{"formula": "S-doped Σ5 (310)[001] symmetric tilt grain boundary of bcc W", "case": "1 solute atom per 0.79 nm²", "xc": "RPBE", "remark": "the same calculation in r2SCAN missed its lab check", "energy change on moving the solute from a substitutional site in bulk W to the most stable segregation site [eV]": -2.58}
{"formula": "H transfer to the surface (W(CH₃)₆* → W(CH₂)(CH₃)₅* + H*) on the Si-terminated (112) slab of tetragonal WSi₂ with a preadsorbed W layer of 18.5 atoms nm⁻²", "case": "1.24 nm² of surface per periodic cell", "xc": "rev-vdW-DF2", "remark": "this method missed its lab check on clean surfaces' barriers; the layer is metastable; only an estimate, as no saddle converged; the clean surface's value is doubtful; further bonds break past the saddle; it binds differently on the clean surface", "transition-state energy relative to that on the clean surface, both referenced to the gas phase [eV]": -4.80}